According to DFT-r2SCAN, BaCo2H6 (barium cobalt hydride) (space group P6/mmm) has an E_form of -0.2 eV per atom.
According to DFT-HSE06, K3Rb3H4F2 (space group C2) has a lattice parameter a of 7.016 Å, a lattice constant b of 12.20 Å, a c of 7.013 Å, a ρ_calc of 2.444 g/cc, a nearest-neighbor distance averaged over all atoms of 2.778 Å and a conventional unit-cell parameter β of 109.7 °.
According to DFT (LDA), Y2CS (space group R-3m) has a DOS near E_F (about ±0.2 eV) of 0.081 states/eV per atom.
At the MACE-MPA-0 (machine-learned potential) level, Ni9PdSn2 intermetallic (space group P4/mmm) (remark: without LO-TO splitting) shows a top zone-centre optical mode of 240 cm^-1.
According to AM05, LiNiC2O6 (space group R-3) has a net magnetization of 0.1 Bohr magnetons per atom.
According to SevenNet-l3i5 (machine-learned potential), Lu2FeO4 (lutetium iron oxide) (space group I4/mmm) (remark: without LO-TO splitting) has a top zone-centre optical mode of 736 cm^-1.
At the DFT (LDA) level, MgCd2HgTe4 (magnesium cadmium mercury telluride) (space group P3m1) shows a mean atomic volume of 33 A^3/atom.
At the DFT-PBEsol level, Cs3ScF6 (space group Fm-3m) shows a calculated E_gap of 6.3 eV.
At the DFT-r2SCAN level, Bi2Ge3O9 (space group P6_3/m) (+1% (0001) biaxial strain) shows a calculated lowest direct bandgap of 3.640 eV.
According to DFT-HSE06, ScTlS2O8 (space group P-3m1) has a lattice parameter a of 5.251 Å, a c of 8.258 Å, a ρ_calc of 3.717 g/cc and a nearest-neighbor distance averaged over all atoms of 1.650 Å.
According to DFT-PBEsol, LiNbIrTl intermetallic (space group F-43m) has a harmonic mean of the directional hole effective masses of 0.266 m_e, an arithmetic mean of the Voigt and Reuss shear moduli of 59.40 GPa, an aggregate Young's modulus Y (VRH) of 159.3 GPa, a C11 of 213.9 GPa and a C12 of 143.3 GPa.
According to DFT-r2SCAN, PbCdSe2 (lead cadmium selenide) (space group P6_3mc) (uniaxially strained by -4.5% along [11-20]) has a calculated lowest direct bandgap of 1.508 eV.